GaScO3 (P6_3cm) by G₀W₀@r2SCAN (with r2SCAN's spin-orbit coupling added) -> computed smallest direct gap from G0W0 with spin-orbit coupling 5.60 eV, computed minimum direct gap minus fundamental gap from G0W0 with spin-orbit coupling 0.08 eV
Sr2ZnTeO6 (C2/m) by G₀W₀@r2SCAN (with r2SCAN's spin-orbit coupling added) -> computed smallest direct gap from G0W0 with spin-orbit coupling 4.12 eV, computed minimum direct gap minus fundamental gap from G0W0 with spin-orbit coupling 0.00 eV
chalcopyrite LiGaTe2 (I-42d) by G₀W₀@r2SCAN (with r2SCAN's spin-orbit coupling added) -> computed smallest direct gap from G0W0 with spin-orbit coupling 2.81 eV, computed minimum direct gap minus fundamental gap from G0W0 with spin-orbit coupling 0.09 eV
CS2O3F2 (P3_121) by G₀W₀@r2SCAN -> computed smallest direct gap from G0W0 with spin-orbit coupling 5.82 eV, computed minimum direct gap minus fundamental gap from G0W0 with spin-orbit coupling 0.09 eV
ordered GeTe0.5S0.5 (P2_1/m) by G₀W₀@r2SCAN (with r2SCAN's spin-orbit coupling added) -> computed smallest direct gap from G0W0 with spin-orbit coupling 1.20 eV, computed minimum direct gap minus fundamental gap from G0W0 with spin-orbit coupling 0.23 eV
SnBeAg2S4 (I-4) by G₀W₀@r2SCAN (with r2SCAN's spin-orbit coupling added) -> computed smallest direct gap from G0W0 with spin-orbit coupling 2.16 eV, computed minimum direct gap minus fundamental gap from G0W0 with spin-orbit coupling 0.00 eV
Zn2HgTe3 (Cc) by G₀W₀@r2SCAN (with r2SCAN's spin-orbit coupling added) -> computed smallest direct gap from G0W0 with spin-orbit coupling 1.28 eV, computed minimum direct gap minus fundamental gap from G0W0 with spin-orbit coupling 0.00 eV
monoclinic arsenic(III) selenide by G₀W₀@r2SCAN (with r2SCAN's spin-orbit coupling added) -> computed smallest direct gap from G0W0 with spin-orbit coupling 2.41 eV, computed minimum direct gap minus fundamental gap from G0W0 with spin-orbit coupling 0.24 eV
C2ONSF (Pca2_1) by G₀W₀@r2SCAN -> computed smallest direct gap from G0W0 with spin-orbit coupling 6.84 eV, computed minimum direct gap minus fundamental gap from G0W0 with spin-orbit coupling 0.00 eV
AlCdAgTe3 (Cc) by G₀W₀@r2SCAN (with r2SCAN's spin-orbit coupling added) -> computed smallest direct gap from G0W0 with spin-orbit coupling 1.76 eV, computed minimum direct gap minus fundamental gap from G0W0 with spin-orbit coupling 0.00 eV
ordered CdGeAs0.5P1.5 (C2) by G₀W₀@r2SCAN (with r2SCAN's spin-orbit coupling added) -> computed smallest direct gap from G0W0 with spin-orbit coupling 1.32 eV, computed minimum direct gap minus fundamental gap from G0W0 with spin-orbit coupling 0.00 eV
SnHgAg2Se2S2 (C2) by G₀W₀@r2SCAN (with r2SCAN's spin-orbit coupling added) -> computed smallest direct gap from G0W0 with spin-orbit coupling 0.51 eV, computed minimum direct gap minus fundamental gap from G0W0 with spin-orbit coupling 0.00 eV
bismuth scandate (R3c) by G₀W₀@r2SCAN (with r2SCAN's spin-orbit coupling added) -> computed smallest direct gap from G0W0 with spin-orbit coupling 4.45 eV, computed minimum direct gap minus fundamental gap from G0W0 with spin-orbit coupling 0.13 eV
CsTaP2O8 (P-3m1) by G₀W₀@r2SCAN (with r2SCAN's spin-orbit coupling added) -> computed smallest direct gap from G0W0 with spin-orbit coupling 6.27 eV, computed minimum direct gap minus fundamental gap from G0W0 with spin-orbit coupling 0.04 eV
ordered Mg0.5Zn0.5Se (P-4m2) by G₀W₀@r2SCAN (with r2SCAN's spin-orbit coupling added) -> computed smallest direct gap from G0W0 with spin-orbit coupling 3.46 eV, computed minimum direct gap minus fundamental gap from G0W0 with spin-orbit coupling 0.00 eV
In2BaSb4 (Pnma) by G₀W₀@r2SCAN (with r2SCAN's spin-orbit coupling added) -> computed smallest direct gap from G0W0 with spin-orbit coupling 0.59 eV, computed minimum direct gap minus fundamental gap from G0W0 with spin-orbit coupling 0.06 eV